## Si2CN4 (Aea2), Hf on Si's site
DD-RSH-CAM results
remark: this charge state isn't settled
d$_{NN}$(Hf–N) at q = +1: 2.00 Å
off-center displacement of Hf (charge state +1): 0.25 Å
d$_{NN}$(Hf–N) at q = 0: 1.99 Å
off-center displacement of Hf (charge state 0): 0.25 Å
d$_{NN}$(Hf–N) at q = -2: 1.97 Å
off-center displacement of Hf (charge state -2): 0.28 Å